Calculated properties

## amorphous Co2Si, melt-quenched, begun with parallel moments
DFT (PBEsol) results
remark: a learned potential made the glass
shortest Si–Si nearest-neighbor distance: 2.40 Å
smallest distance between silicon and cobalt atoms: 2.12 Å
shortest Co–Co nearest-neighbor distance: 2.22 Å